Simulation summary

Formula	Space group	Case	Functional	Result
ordered Sc0.5Ga0.5N	P3m1, trigonal	-	DFT-r2SCAN	density 5.06 g/cm³; crystal binding energy relative to isolated atoms 5.34 eV/atom
LiCdBi	F-43m, cubic	start: HSE06	G0W0@HSE06 with spin-orbit coupling	energy margin of the topological classification (G0W0) 1.04 eV; E_inv (G0W0, negative for inverted bands) -1.04 eV; lasting inversion energy from one-shot GW -1.04 eV
Ac8Ru4O19	P-4, tetragonal	-	DFT-PBEsol	shear modulus G 50 GPa; Young's modulus (Y) 131 GPa
Co2Be	I4/mcm, tetragonal	-	DFT-PBEsol	density 7.66 g/cm³; energy relative to competing phases 81 meV atom⁻¹; density of states at the Fermi level 1.00 per eV per atom
NiBe2	P63/mmc, hexagonal	-	DFT-r2SCAN	volume per atom 8 Å³ per atom
LiMg(SO4)F	Imma	-	r²SCAN+U	volume per atom 11 Å³ per atom
FePS3	C2/m, monoclinic	-	r²SCAN+rVV10	E_form -0.4 eV/atom
FeSnSe2O6	P1, triclinic	-	r²SCAN+U+rVV10	E_form -1.1 eV/atom